Calculated properties

Q: What does DFT (LDA) give for the (010) surface of CsTlCu2Cl4 [I222] (4.0 Å film)?
A: The E_vac − E_VBM is 5.62 eV.

Task: estimate the DFT (PBEsol) result for the (100) surface of BaAg2SiSe2Te2 [C2] (7.3 Å film).
Answer: E_vac − E_VBM 5.07 eV

Q: What does WC give for the (11-20) surface of TiSiC2 [P3m1] (9.7 Å film)?
A: The E_vac − E_VBM is 3.98 eV.

Q: What does WC give for the (010) surface of ordered Mg0.2Cd0.6Hg0.2Te [Cm] (9.2 Å film)?
A: The E_vac − E_VBM is 5.33 eV.

Measurements on InAs (F-43m) find an ionisation energy of 5.42 eV.
Task: estimate the DFT (r2SCAN) result for the (001) surface of InAs [P4_2/mnm] (4.3 Å film).
Answer: E_vac − E_VBM 5.59 eV

Task: estimate the DFT (PBEsol) result for the (010) surface of CuGeNO [Pmc2_1] (20.2 Å film).
Answer: E_vac − E_VBM 5.71 eV

Q: What does DFT (r2SCAN) give for the (101) surface of ZnAl2Se4 [I-42m] (4.9 Å film)?
A: The E_vac − E_VBM is 6.45 eV.

Q: What does PBEsol+D3 give for the (100) surface of Hg2SeTe [Pmn21] (13.4 Å film)?
A: The E_vac − E_VBM is 5.01 eV.